First-principles data

Compound, Space group, System, Method, Remark, Result
Hf2Mo3Nb, No. 166, "zirconium substituting for hafnium (ZrHf), site fraction 1/8", DFT-r2SCAN, -, density of electronic states g(E) within roughly 0.4 eV on either side of the Fermi level 0.682 states/eV per atom
Ba3CaPd, No. 166, "lanthanum substituting for calcium (LaCa), site fraction 1/7", vdW-DF, -, density of electronic states g(E) within roughly 0.4 eV on either side of the Fermi level 0.970 states/eV per atom
Au3Ba2CaSn4, No. 115, "neutral calcium antisite on the barium site (CaBa), 30-atom supercell", HSEsol, -, density of electronic states g(E) within roughly 0.4 eV on either side of the Fermi level 0.409 states/eV per atom
InS4Sc6, No. 11, "neutral interstitial scandium (Sc_i), 44-atom supercell", HISS, -, density of electronic states g(E) within roughly 0.4 eV on either side of the Fermi level 0.421 states/eV per atom
Co4Cu9Ru, No. 187, -, DFT (LDA), -, density of electronic states g(E) within roughly 0.4 eV on either side of the Fermi level 0.899 states/eV per atom; spin polarization near E_F -45.70 %; largest on-site spin moment 1.415 Bohr magnetons
CuHfSn, No. 157, -, SOGGA, -, density of electronic states g(E) within roughly 0.4 eV on either side of the Fermi level 0.460 states/eV per atom
CoPt2Al4, R-3m, -, rVV10, -, density of electronic states g(E) within roughly 0.4 eV on either side of the Fermi level 0.258 states/eV per atom
Ti3NiS6, P-31c, "Hf substituting for Ti (site 2 of 2), 1 in 12", OFR2, -, density of electronic states g(E) within roughly 0.4 eV on either side of the Fermi level 0.448 states/eV per atom
AsN2S2Y6, No. 12, -, DFT-PBEsol, -, "density of electronic states g(E) within roughly 0.4 eV on either side of the Fermi level 0.369 states/eV per atom; Hill shear modulus 63.11 GPa; Hill-averaged Young's modulus 156.7 GPa; ν_VRH 0.242; polycrystalline P-wave velocity 5.882 km s⁻¹; speed of sound (shear waves, polycrystal) 3.433 km s⁻¹"
paramontroseite O2V, -, -, WC, -, density of electronic states g(E) within roughly 0.4 eV on either side of the Fermi level 0.497 states/eV per atom; spin polarization near E_F 94.41 %; largest on-site spin moment 1.018 Bohr magnetons
Co3Cu4Ni, No. 156, "manganese substituting for cobalt (MnCo) (site 1 of 3), 16.7% Mn substitution", rMS-RPBEl, -, density of electronic states g(E) within roughly 0.4 eV on either side of the Fermi level 0.734 states/eV per atom; spin polarization near E_F -46.25 %; net μ_spin per cell 13.16 Bohr magnetons; largest on-site spin moment 2.861 Bohr magnetons
Cu2Ir2O5S, No. 8, -, optPBE-vdW, -, density of electronic states g(E) within roughly 0.4 eV on either side of the Fermi level 0.581 states/eV per atom
Ti9NbZn2, P4/mmm, "Mg substituting for Ti (site 2 of 4), 1 in 18", DFT-r2SCAN, -, density of electronic states g(E) within roughly 0.4 eV on either side of the Fermi level 1.200 states/eV per atom
Al3Au2Y3, No. 157, "palladium substituting for gold (PdAu), site fraction 1/6", DFT-PBEsol, -, density of electronic states g(E) within roughly 0.4 eV on either side of the Fermi level 0.625 states/eV per atom
ordered CaZn2In0.5Ga1.5, No. 115, "neutral vacant zinc site (VZn) (site 1 of 3), 30-atom supercell", DFT-r2SCAN, -, density of electronic states g(E) within roughly 0.4 eV on either side of the Fermi level 0.353 states/eV per atom
Ca2Ir4NiP3, No. 115, "neutral vacant calcium site (VCa), 30-atom supercell", DFT-HSE06, -, density of electronic states g(E) within roughly 0.4 eV on either side of the Fermi level 0.412 states/eV per atom
Co3Si, I4/mcm, -, GAM, -, density of electronic states g(E) within roughly 0.4 eV on either side of the Fermi level 1.131 states/eV per atom; spin polarization near E_F -68.33 %; largest on-site spin moment 1.143 Bohr magnetons
HfMo4N8W3, No. 6, "carbon substituting for nitrogen (CN) (site 5 of 8), 12.5% C substitution", SCAN, -, density of electronic states g(E) within roughly 0.4 eV on either side of the Fermi level 0.354 states/eV per atom
GePdPt2, No. 12, -, MGGAC, -, density of electronic states g(E) within roughly 0.4 eV on either side of the Fermi level 0.286 states/eV per atom
rock-salt NTi, No. 225, "barium substituting for titanium (BaTi), site fraction 1/27", DFT-PBEsol, -, density of electronic states g(E) within roughly 0.4 eV on either side of the Fermi level 0.395 states/eV per atom
Al8Pt3Ru5, No. 221, -, v2-sregTM, doubtful, density of electronic states g(E) within roughly 0.4 eV on either side of the Fermi level 0.235 states/eV per atom
TaTi2Sn2Se10, P3m1, "neutral Sn vacancy (site 1 of 2), 45-atom cell", r²SCAN+D3(BJ), -, density of electronic states g(E) within roughly 0.4 eV on either side of the Fermi level 0.470 states/eV per atom
PdRh2Si2, No. 127, -, mBEEF, -, density of electronic states g(E) within roughly 0.4 eV on either side of the Fermi level 0.362 states/eV per atom
As2Bi3La6Sb, No. 2, "phosphorus substituting for bismuth (PBi) (site 2 of 2), site fraction 1/9", vdW-DF2, -, density of electronic states g(E) within roughly 0.4 eV on either side of the Fermi level 0.187 states/eV per atom
BaMg2Si2, No. 139, "aluminum substituting for magnesium (AlMg), site fraction 1/10", DFT-HSE06, -, density of electronic states g(E) within roughly 0.4 eV on either side of the Fermi level 0.251 states/eV per atom
Ga4Pt3RuY2, No. 115, -, DFT-PBEsol, -, density of electronic states g(E) within roughly 0.4 eV on either side of the Fermi level 0.521 states/eV per atom
Zr2Nb2CN, P4mm, "V substituting for Nb (next to 4 C and 1 N), 1 in 8", r²SCAN+D3(BJ)-ATM+SOC, -, density of electronic states g(E) within roughly 0.4 eV on either side of the Fermi level 0.682 states/eV per atom
FeRh2Pt, P4/mmm, "neutral Rh-on-Pt antisite, 32-atom cell", r²SCAN+rVV10, -, density of electronic states g(E) within roughly 0.4 eV on either side of the Fermi level 0.730 states/eV per atom; spin polarization near E_F 7.33 %; net μ_spin per cell 33.7 Bohr magnetons; largest on-site spin moment 3.427 Bohr magnetons
PtIn5, I4/mcm, "neutral In vacancy (9-fold site), 24-atom cell", DFT-PBEsol, doubtful, density of electronic states g(E) within roughly 0.4 eV on either side of the Fermi level 0.351 states/eV per atom
AlCSc2Zr, No. 123, "neutral vacant zirconium site (VZr), 30-atom supercell", r²SCAN+D3(BJ), -, density of electronic states g(E) within roughly 0.4 eV on either side of the Fermi level 0.337 states/eV per atom
BaPtCu, P-6m2, -, DFT-r2SCAN, -, density of electronic states g(E) within roughly 0.4 eV on either side of the Fermi level 0.401 states/eV per atom
Sc3MoN4, P2/c, "S substituting for N (next to 1 Mo and 5 Sc), 1 in 16", r²SCAN+SOC, -, density of electronic states g(E) within roughly 0.4 eV on either side of the Fermi level 0.203 states/eV per atom